Simulation summary

Calculations on the third intermediate in the aqueous cleavage of the Ge-N bond of GeF3-NHGe(OH)3 (a cluster model of the oxidised surface of a nitride of Ge) by H2O2 (keeping its O-O bond) (3 further explicit waters, etchant at 1 mol/L, associative path; at this point: adduct) with ωB97M-V/SMD//B3LYP-D4 yield a Wiberg bond order (WBO) of the germanium–nitrogen bond to the leaving group of 0.60, a net atomic charge of the germanium centre from intrinsic atomic orbitals of 1.86 e, a q_IAO(leaving N) of -0.89 e and a Wiberg bond index of the newly formed Ge–O bond of 0.76.